First-principles data

[r2SCAN+rVV10] fluorine-terminated m-ZrO₂(1̄11) with a F surface density of 18.0 nm⁻², ligand transfer F* + AlCl(CH3)2 → Cl* + AlF(CH3)2, which hands Cl to a top Zr atom (originally bonded to 5 F and 3 O; already with 2 Cl in place of as many F), simulation cell with a 1.33 nm² cross-section parallel to the surface (remark: this method missed its lab check on barriers; a more strongly bound state lies off this path; the ligand ends on another atom; the starting surface has a lower form; the surface is metastable, as it has a lower form): highest overall barrier between any state and a later state, with the desorption step counted = 1.61 eV
[DFT-r2SCAN] ZnTe (zinc telluride) [No. 216], Al-on-Zn substitution, charge +1, Td symmetry, local vibrational mode: the only one, 3-fold degenerate: KE(defect Al)/KE(mode) = 0.88, fraction of the mode's kinetic energy on a Te atom 2.65 Å from the defect's Al atom (largest fraction among 4 such atoms) = 0.03, squared amplitude of the normalized mass-weighted eigenvector on a Te atom 2.65 Å from the defect Al, 2nd largest of 4 such values = 0.03, fraction of the mode's kinetic energy on a Te atom 2.65 Å from the defect's Al atom (3rd largest fraction among 4 such atoms) = 0.03, squared amplitude of the normalized mass-weighted eigenvector on a Te atom 2.65 Å from the defect Al, 4th largest of 4 such values = 0.03
[rev-vdW-DF2] fragmentation of Si(CH₃)₃(OC(CH₃)(CHC(CH₃)(O))) adsorbed on Ni(111) into the surface species Si(CH₃)₃ and 2,4-pentanedionate, acac: acetylacetonate (remark: this method missed its lab check): activation energy from the adsorbed reactant = 1.12 eV, ETS relative to the gas-phase reactant = -0.81 eV
[B3LYP-D4/C-PCM] second transition state in the aqueous oxidation of the Si-C bond of Si(OSiH3)(OH)2-CH3 (a cluster model of a low-k organosilicate) by HO2⁻, 3 further explicit waters, etchant at 1 mol/L, multistep oxidation; at this point: C-O forms, Si-C breaks, O-O breaks and H transfer: Si-C bond distance (bond to the leaving group) = 2.097 Å, abs(ν_imag) = 555 cm-1